{"formula": "non-crystalline In-Ga oxide of metal composition In:Ga = 2:1", "case": "O atom (bonded to 2 In and 2 Ga; to 1 In and 2 Ga without the defect; 3.30 Å from the defect) at an O vacancy with one H 2.8 Å away (charge -1; as H on metal; the missing O was bonded to 2 In and 2 Ga; the metals nearest to the vacant site are In at 1.8 Å, Ga at 1.9 Å, In at 2.2 Å, Ga at 2.5 Å and Ga at 3.6 Å)", "xc": "r2SCAN", "remark": "not checked against measurements; a learned potential made the glass; metals trap two of the electrons, and in HSE06 such forms are almost never as stable as charge +1; includes a lasting rearrangement of the glass; without the cell's charged background, about 0.2 eV higher per unit of positive charge; with the core hole its sign may differ", "ΔEB(O 1s, initial state) with respect to the pristine-film O average [eV]": -0.15, "change in the atom's initial-state O 1s binding energy on introducing the defect [eV]": -0.11}
{"formula": "splitting of surface-bound SiH2I2 into adsorbed SiHI2 and one hydrogen adatom on the silicon-terminated (110) face of Mo3Si precovered with 8.9 chlorine atoms per square nanometer", "case": "periodic surface cell of 1.35 square nanometres", "xc": "harmonic transition-state theory on RPBE//rev-vdW-DF2", "remark": "the surface itself rearranges; the barrier may be too high, as the path starts above the reactants' lowest state; the layer rearranges into a higher form than its reference, and a lower one may exist", "log10 of the reverse rate constant in s⁻¹ at 300 °C, per site at unit coverages": -9.7}
{"formula": "gaseous VBr4", "case": "name: vanadium tetrabromide", "xc": "binary-encounter-Bethe (BEB) theory on Hartree-Fock orbitals with an ωB97M-V threshold", "remark": "not checked against measurements; its ionization threshold is unsure", "total cross section for ionization by electron impact at 10 eV [Å²]": 0.0209, "total cross section for ionization by electron impact at 12 eV [Å²]": 0.290, "total cross section for ionization by electron impact at 15 eV [Å²]": 2.68}
{"formula": "4H-SiC", "sg": "P63mc", "case": "Be on Si's site next to Ti on Si's site, 4H polytype, charge -1, spin 1/2, on the hexagonal site of Si and the quasi-cubic site of Si, about C1 symmetry, nucleus: C with 4 Si at 1.89 to 1.90 Å, 2.96 Å from the atom with the most spin", "xc": "r2SCAN on HSE06 geometries", "spin density integrated over the atom's Voronoi cell [electrons]": 0.058}